Simulation summary

r²SCAN on HSE06 geometries gives Ge on Si's site next to a vacancy of Si in beta-Si3N4 [P63/m] (charge -1, spin 1/2, about C1 symmetry, nucleus: N with 1 N at 1.48 Å, 1 Si at 1.76 Å and 1 Ge at 1.80 Å, part of the defect, 4.04 Å from the atom with the most spin) (remark: the sign means little, as η is near 1) a ¹⁴N nuclear quadrupole coupling constant of -6.90 MHz.

r²SCAN on HSE06 geometries gives an interstitial Co atom (Co_{i}) in gallium nitride (charge +1, spin 1, about C3v symmetry, nucleus: N with 4 Ga at 1.94 to 1.96 Å, 5.55 Å from the atom with the most spin, mean of 3 alike) a ¹⁴N nuclear quadrupole coupling constant of 0.07 MHz and a net spin within the atom's Voronoi cell of 0.004 electrons.

PBEsol on HSE06 geometries gives the H–vacancy complex (H_{i}–V_{N}) in aluminum nitride (charge +1, spin 1/2, about C1 symmetry, nucleus: N with 4 Al at 1.85 to 1.90 Å, 1.85 Å from the atom with the most spin, mean of 2 alike) (remark: this charge is never the stable one; the sign means little, as η is near 1) a ¹⁴N nuclear quadrupole coupling constant of 0.17 MHz.

r²SCAN on HSE06 geometries predicts that the vacancy–N complex (V_{O}–N_{O}) in orthorhombic disilicon dinitride oxide [Cmc2_1] (charge 0, spin 1/2, about Cs symmetry, nucleus: N with 3 Si at 1.72 to 1.73 Å, 2.74 Å from the atom with the most spin, mean of 2 alike) has a ¹⁴N nuclear quadrupole coupling constant of -1.88 MHz and a net spin within the atom's Voronoi cell of 0.037 electrons.